Nb5S4 (space group I4/m) by r2SCAN meta-GGA -> lattice constant a 9.661 Å, lattice constant c 3.334 Å
In3PAsSb (space group Pmm2) by r2SCAN meta-GGA -> lattice constant a 4.381 Å, lattice constant b 4.382 Å, lattice constant c 18.53 Å